Computed values

| Formula | Space group | System | Method | Net magnetic moment [μB per atom] |
|---|---|---|---|---|
| triclinic Cd1 Mn1 Nb1 O6 Zn1 | No. 1 | spins ferromagnetic | HSE06 | 0.40 |
| tetragonal Co1 Ti2 | No. 139 | - | optB88-vdW+SOC | 0.06 |